Simulation summary

With DFT (r2SCAN), we obtain for the Mössbauer hyperfine parameters of 119Sn in Au₂TiSn (space group P4/mmm) an isomer shift against CaSnO3 or SnO2 (Sn) of 1.86 mm/s, a quadrupole splitting (Sn) of -1.82 mm/s, a field gradient Vzz (Sn) of 21.9 ×10²¹ V/m² and a field gradient's asymmetry (Sn) of 0.00. Calculations on the Mössbauer hyperfine parameters of 119Sn in Pd₅SnTe (space group P4/mmm) with DFT (r2SCAN) yield an isomer shift against CaSnO3 or SnO2 (Sn) of 1.50 mm/s, a quadrupole splitting (Sn) of 0.27 mm/s, a field gradient Vzz (Sn) of -3.20 ×10²¹ V/m² and a field gradient's asymmetry (Sn) of 0.00. Calculations on the Mössbauer hyperfine parameters of 119Sn in Ca₂AgSn (space group P4/mmm) with DFT (r2SCAN) yield an isomer shift against CaSnO3 or SnO2 (Sn) of 2.08 mm/s, a quadrupole splitting (Sn) of -1.33 mm/s, a field gradient Vzz (Sn) of 16.0 ×10²¹ V/m² and a field gradient's asymmetry (Sn) of 0.00. With DFT (r2SCAN), we obtain for the 119Sn Mössbauer spectrum of Y2InSn (space group P21/m) an isomer shift against CaSnO3 or SnO2 (Sn) of 1.81 mm/s, a quadrupole splitting (Sn) of 0.67 mm/s, a field gradient Vzz (Sn) of -8.06 ×10²¹ V/m² and a field gradient's asymmetry (Sn) of 0.17. Calculations on the Mössbauer hyperfine parameters of 119Sn in Rh₄Pt₂Sn₂B (space group I4/mmm) with DFT (r2SCAN) yield an isomer shift against CaSnO3 or SnO2 (Sn) of 1.42 mm/s, a quadrupole splitting (Sn) of 0.30 mm/s, a field gradient Vzz (Sn) of -3.67 ×10²¹ V/m² and a field gradient's asymmetry (Sn) of 0.00. With DFT (r2SCAN), we obtain for the Mössbauer hyperfine parameters of 119Sn in BaAg₂Sn₂ (space group I4/mmm) an isomer shift against CaSnO3 or SnO2 (Sn) of 2.01 mm/s, a quadrupole splitting (Sn) of -0.76 mm/s, a field gradient Vzz (Sn) of 9.18 ×10²¹ V/m² and a field gradient's asymmetry (Sn) of 0.00. Calculations on the Mössbauer hyperfine parameters of 119Sn in MgSn₂Te₄ (space group C2/m) with r2SCAN+rVV10 yield an isomer shift against CaSnO3 or SnO2 (Sn) of 3.19 mm/s, a quadrupole splitting (Sn) of 1.16 mm/s, a field gradient Vzz (Sn) of -14.0 ×10²¹ V/m² and a field gradient's asymmetry (Sn) of 0.00. With DFT (r2SCAN), we obtain for the Mössbauer hyperfine parameters of 119Sn in Ti₅Sn₃O (space group P6₃/mcm) an isomer shift against CaSnO3 or SnO2 (Sn) of 1.69 mm/s, a quadrupole splitting (Sn) of 1.44 mm/s, a field gradient Vzz (Sn) of -15.8 ×10²¹ V/m² and a field gradient's asymmetry (Sn) of 0.77. Calculations on the 119Sn Mössbauer spectrum of In2SnS4 (space group Pnma) with DFT (r2SCAN) yield an isomer shift against CaSnO3 or SnO2 (Sn) of 3.66 mm/s, a quadrupole splitting (Sn) of 1.07 mm/s, a field gradient Vzz (Sn) of -11.7 ×10²¹ V/m² and a field gradient's asymmetry (Sn) of 0.83. With DFT (r2SCAN), we obtain for the Mössbauer hyperfine parameters of 119Sn in Sc₂Co₂Sn (space group Immm) an isomer shift against CaSnO3 or SnO2 (Sn) of 1.59 mm/s, a quadrupole splitting (Sn) of -1.20 mm/s, a field gradient Vzz (Sn) of 12.9 ×10²¹ V/m² and a field gradient's asymmetry (Sn) of 0.90. With DFT (r2SCAN), we obtain for the Mössbauer hyperfine parameters of 119Sn in Y₄Pd₃Sn (space group Pmm2) an isomer shift against CaSnO3 or SnO2 (Sn) of 1.83 mm/s, a quadrupole splitting (Sn) of -0.23 mm/s, a field gradient Vzz (Sn) of 2.67 ×10²¹ V/m² and a field gradient's asymmetry (Sn) of 0.37. Calculations on the 119Sn Mössbauer spectrum of Tl3PaSn2S6 (space group C2/m) with r2SCAN+rVV10 yield an isomer shift against CaSnO3 or SnO2 (Sn) of 3.91 mm/s, a quadrupole splitting (Sn) of 0.05 mm/s, a field gradient Vzz (Sn) of -0.55 ×10²¹ V/m² and a field gradient's asymmetry (Sn) of 0.02.